Simulation summary

Compound, Symmetry, Theory, Bulk elastic modulus [GPa]
Ge3Si, P3m1, DFT-PBEsol, 74
potassium sodium telluride (KNaTe), P4/nmm, PET-OMAD-S (machine-learned potential), 16